According to DFT-r2SCAN, solute Be atoms in NbN (space group P$\bar{6}$m2) (Δμ$_i$ ≤ 0 and vacancy E$_f$ ≥ 0 as the only bounds on the rich limits, no limits from other compounds) (remark: this method missed its lab check) has an equilibrium activation energy of diffusion by Nb vacancies, from its most stable site (Nb-rich) of 6.55 eV, an equilibrium activation energy of diffusion by N vacancies, from its most stable site (Nb-rich) of 6.22 eV, an equilibrium activation energy of diffusion by Nb vacancies, from its most stable site (N-rich) of 2.41 eV and an equilibrium activation energy of diffusion by N vacancies, from its most stable site (N-rich) of 12.71 eV.